Simulation summary

compound, symmetry, system, theory, remark, result
NbW3, "Immm, no. 71", under 2 GPa pressure, HSE06, -, density of states within about 0.2 eV of the Fermi level 0.305 states/eV per atom; mean Fermi velocity 9.082 10⁵ m/s
Sc2S, "P-3m1, no. 164", "+3.6% strain along the [1-100] axis, no transverse cell relaxation", PBEsol, -, "density of states within about 0.2 eV of the Fermi level 1.012 states/eV per atom; mean Fermi velocity 2.190 10⁵ m/s; energy relative to the unstrained cell 11.54 meV/atom; uniaxial stress, positive in tension 4.776 GPa"
Pt3Au5, "R-3m, no. 166", -, LDA, doubtful, density of states within about 0.2 eV of the Fermi level 0.487 states/eV per atom
ZnTiGa2, "P4/mmm, no. 123", -, MS2, -, density of states within about 0.2 eV of the Fermi level 0.268 states/eV per atom; mean Fermi velocity 7.228 10⁵ m/s
CuHfSn, "P6_3mc, no. 186", -, SCAN, -, density of states within about 0.2 eV of the Fermi level 0.320 states/eV per atom
RbAgInF6, C2, -, HSE06, "doubtful: the average over energy may be far from the value at the Fermi level itself, and can even change the other way", density of states within about 0.2 eV of the Fermi level 0.604 states/eV per atom
Ti3WAl4, C2/m, -, r2SCAN+SOC, -, density of states within about 0.2 eV of the Fermi level 0.656 states/eV per atom
Al3N2Sb, "P3m1, no. 156", -, TPSS, -, density of states within about 0.2 eV of the Fermi level 0.199 states/eV per atom